Formula  Symmetry  System  Functional  Remark  Result  experiment
Al3BiInP3  P3m1  -  HSEsol  -  volume 24 Å³/atom  -
NbSnZr  I4/mmm  +1% biaxial strain parallel to (110)  hybrid DFT (HSE06)  -  theoretical band gap 0.0 eV  -
RuTa3  Fm-3m  -  DFT (r2SCAN)  -  density of states within about 0.2 eV of the Fermi level 0.592 states/eV per atom; mean Fermi velocity 5.192 10⁵ m/s; Drude plasma energy (mean over directions) 5.779 eV; resistivity times mean free path, ρλ (mean over directions) 10.23 10⁻¹⁶ Ω m²  -
PdSiSr  P63/mmc  -  optPBE-vdW  -  energy of formation -0.7 eV/atom  -
Ag2Fe2SeTe3  C2  -  DFT (PBEsol)  not the ground state  volume 26 Å³/atom  -
CrPb2  P6422  -  PET-OMat-S (machine-learned potential)  without LO-TO splitting  top optical phonon 95 cm-1  -
Cl2CsCu  R-3m  -  DFT (r2SCAN)  -  lowest optical phonon at the zone centre (negative if imaginary) 62.67 cm⁻¹  -
scheelite strontium tungstate  I41/a  -0.8% axial strain in the [110] direction  DFT (r2SCAN)  -  static permittivity 9  unstrained SrWO4 (scheelite, I41/a): static permittivity = 8.1 (ceramic, microwave frequency)
Ba2SrH3O3Br3  R3  -1% uniaxial strain along [11-20]  DFT (r2SCAN)  -  lattice constant c 15.42 Å; density 4.267 g/cm³; mean distance to the nearest neighbour 1.827 Å; shortest distance from O to its first shell of neighbours 0.967 Å; longest distance from O to its first shell of neighbours 0.967 Å; mean transverse strain 0.411 %  -
MnPd5  Cmmm  -  DFT (PBEsol)  -  net moment 0.8 μB/atom  -
Si4GeSn3  Pmm2  -0.8% biaxial strain in the (010) plane  MACE-MPA-0 (machine-learned potential)  -  volume 26 Å³/atom  -
wurtzite zinc(II) oxide  -  -1.2% biaxial strain parallel to (10-10)  hybrid DFT (HSE06)  -  theoretical band gap 2.5 eV  unstrained ZnO (P63mc): band gap = 3.2 eV (bulk)
Po2SSeZn4  I-4  +2% axial strain in the [110] direction  PBEsol+D3  -  energy relative to the unstrained cell 1.961 meV/atom; uniaxial stress, positive in tension 1.091 GPa  -
Ge2InS4ScSe  Cm  -  DFT (r2SCAN)  without LO-TO splitting  top optical phonon 298 cm-1  -
Au3Li  Pm-3m  on the lattice of Au3Cu  DFT (PBEsol)  -  phonon-limited resistivity at 300 K 7 μΩ cm  -
NiSn  Pmmn  -  HSE03  -  density of states within about 0.2 eV of the Fermi level 0.298 states/eV per atom; mean Fermi velocity 7.581 10⁵ m/s  -
LaO4W  Cmmm  -  DFT (PBEsol)  -  lowest optical phonon at the zone centre (negative if imaginary) -68.42 cm⁻¹  -
rock-salt magnesium selenide  -  +1.2% axial strain in the [001] direction  DFT (PBEsol)  -  energy relative to the unstrained cell 0.946 meV/atom; uniaxial stress, positive in tension 1.270 GPa  -
Cd3Mg2STe4  R3m  -  PET-OMAD-S+D3(BJ) (machine-learned potential)  -  bulk modulus 44 GPa  -
alpha-ZrSi  Pnma  -  DFT (PBEsol)  without LO-TO splitting  top optical phonon 404 cm-1  -
H  Pa-3  at 3 GPa  HSE06+D3  doubtful: two programs disagree under rVV10  volume 7 Å³/atom  -
eta-AuSn4  Ccce  +1.6% uniaxial strain along [100], other dimensions held  DFT (PBEsol)  -  lowest optical phonon at the zone centre (negative if imaginary) 30.21 cm⁻¹  -
LaLuIr4B4N2  Cmmm  -  DFT (r2SCAN)  doubtful: the cell and its end members may not have kept one structure  energy of mixing from LaIr2B2N and LuIr2B2N in the I4/mmm structure 7.548 meV/atom  -
Ge2HfSb2Zr  P4mm  constrained to the ZrNbGe2Sb2 lattice  DFT (r2SCAN)  doubtful  Drude plasma energy (along c) 2.487 eV; resistivity times mean free path, ρλ (along c) 59.02 10⁻¹⁶ Ω m²  -
ordered NbAs0.4P0.6  P-6m2  -  DFT (PBEsol)  -  density of states within about 0.2 eV of the Fermi level 0.242 states/eV per atom; shear modulus (Hill average) 115.8 GPa; Young's modulus (Hill average) 288.5 GPa; elastic constant C11 266.4 GPa; elastic constant C12 110.2 GPa; elastic constant C13 151.2 GPa  -
CuF6Ge  P-1  -1% biaxial strain parallel to (001)  MS-B86bl  -  largest spin moment on one atom 0.807 μB  -
AuCl2Cs4H  P2/m  uniaxial ε_[010] = +1.5%, ε_⊥ = 0  PET-MAD-S 1.6 (machine-learned potential)  -  energy relative to the unstrained cell 0.652 meV/atom; uniaxial stress, positive in tension 0.297 GPa  -
KBiF6  P312  -  DFT (r2SCAN)  doubtful: it relaxed to a cell whose proportions differ from the given one's by over 8%  mean electron mass 1.62 m_e  -
ClCs3O4S  P-43m  -  vdW-DF2  -  mean electron mass 0.42 m_e  -
magnesium metasilicate  P21/m  -  rVV10  -  energy of formation -2.9 eV/atom  MgSiO3 (enstatite, Pbca): formation enthalpy = -1550 kJ/mol, or -3.2129 eV/atom (298 K)
Al5AsN4  I-4m2  -  DFT (r2SCAN)  -  volume 12 Å³/atom  -
Ca2GaIn3Te8  Pm  +2.4% biaxial strain parallel to (010)  hybrid DFT (HSE06)  -  lowest optical phonon at the zone centre (negative if imaginary) 18.63 cm⁻¹  -